First-principles data

LiMn(SO₄)(OH) [P2₁/c] was studied in HSE, where its calculated direct gap E_g^dir equals 5.41 eV.

Mn₇FeO₁₀Cl₃ [Fm3̄m] was studied in r2SCAN+U, where its calculated direct gap E_g^dir equals 1.76 eV.